We ran r2SCAN on r2SCAN+rVV10 geometries on an F atom (in C5H2F5O2; bonded to C, and to Al of the surface) of reacted hexafluoroacetylacetone (enol) (split into C5H2F5O2 (on Al and N) and F (on Al)) on bare AlN(10-10) (coverage 1.08 per nm²) (remark: other products may be lower) and found that its Bader charge of F (ground state) is -0.70 e, its Bader charge of F (with the core hole, counting its charge) is 0.00 e and its adsorbate's gain of Bader electrons with the core hole (which overstates the charge transfer) is 0.18. We ran r2SCAN on r2SCAN+rVV10 geometries on an F atom (in F5Mo; bonded to Mo; F-Mo 1.84 Å; one of 3 alike) of reacted MoF6 (split into F5Mo (on O and Y) and F (on Y)) on bare bixbyite Y2O3(111) (coverage 0.52 per nm²) (remark: other products may be lower; less sure, as electrons probably drifted into a level that the hole pulls down) and found that its Bader charge of F (with the core hole, counting its charge) is 0.04 e and its adsorbate's gain of Bader electrons with the core hole (which overstates the charge transfer) is 0.45.